First-principles data

Calculations on the Co_Ni defect in cubic MgScNi4 (F-43m, No. 216) (1 out of 16) with r²SCAN yield a DOS near EF (about ±0.4 eV) of 0.746 states/eV per atom, a spin polarization around the Fermi energy of -21.45 %, a net spin magnetisation per cell of 3.54 Bohr magnetons and a max. atomic spin moment ms of 1.718 Bohr magnetons.
With WC, we obtain for L12 PdCu3 (Pm-3m) a DOS near EF (about ±0.4 eV) of 0.382 states/eV per atom.
Calculations on the neutral V_W defect (next to 2 Ge and 8 Si) in orthorhombic W3MoGeSi7 (Imm2, No. 44) (calculated in a cell of 36 atoms) with PBEsol yield a DOS near EF (about ±0.4 eV) of 0.140 states/eV per atom.
With HSE12s, we obtain for a neutral Ge-on-C antisite (site 1 of 3) in Ge8Si5C3 (Cm) (48-atom cell) a DOS near EF (about ±0.4 eV) of 0.049 states/eV per atom.
With PBEsol, we obtain for a vanadium-for-Hf substitution in monoclinic CaY2HfAs4 (P2/m, No. 10) (1 out of 4) a DOS near EF (about ±0.4 eV) of 0.253 states/eV per atom, a spin polarization around the Fermi energy of 29.33 %, a net spin magnetisation per cell of 1.264 Bohr magnetons and a max. atomic spin moment ms of 1.427 Bohr magnetons.
With rev-vdW-DF2, we obtain for monoclinic Pt7PdGe3Si5 (Pm, No. 6) a DOS near EF (about ±0.4 eV) of 0.269 states/eV per atom.
With r2SCAN+SOC, we obtain for the Pb_Ga defect in rhombohedral Pd4Ga3Ge (R3, No. 146) (1 out of 12) a DOS near EF (about ±0.4 eV) of 0.254 states/eV per atom.
With HSE12s, we obtain for the Br_Se defect (6-fold site) in rhombohedral Ba3MgY3Se8 (R-3m, No. 166) (1 out of 16) a DOS near EF (about ±0.4 eV) of 0.228 states/eV per atom.
Calculations on the neutral V_Sc defect in monoclinic Sc2Ta3C4 (C2/m, No. 12) (calculated in a cell of 27 atoms) with r²SCAN yield a DOS near EF (about ±0.4 eV) of 0.291 states/eV per atom.
With r2SCAN+SOC, we obtain for the neutral V_Pd defect (site 3 of 3) in tetragonal Ca2Pd3AuSi4 (P-4m2, No. 115) (calculated in a cell of 40 atoms) a DOS near EF (about ±0.4 eV) of 0.446 states/eV per atom.
Calculations on the neutral V_Ta defect (site 1 of 2) in trigonal HfTa2Nb3C6 (P3m1, No. 156) (calculated in a cell of 48 atoms) with HSE06 yield a DOS near EF (about ±0.4 eV) of 0.242 states/eV per atom.
Calculations on orthorhombic SrPtSbAs (Amm2, No. 38) with PBEsol yield a DOS near EF (about ±0.4 eV) of 0.361 states/eV per atom.
Calculations on monoclinic YScNb3C4 (Cm, No. 8) with r2SCAN+SOC yield a DOS near EF (about ±0.4 eV) of 0.322 states/eV per atom.
With HSE06, we obtain for the Cu_Pt defect in monoclinic Sr2CaPt6PdB2 (C2/m, No. 12) (1 out of 18) a DOS near EF (about ±0.4 eV) of 0.197 states/eV per atom.
Calculations on a neutral F vacancy in Cs2BiF6 (P-3m1) (27-atom cell) with HSEsol (remark: doubtful: the average over energy may be far from the value at the Fermi level itself, and can even change the other way) yield a DOS near EF (about ±0.4 eV) of 0.019 states/eV per atom.
Calculations on the Ca_Ga defect in CsCl-type CoGa (6.25% Ca-doped) with PBEsol yield a DOS near EF (about ±0.4 eV) of 0.566 states/eV per atom.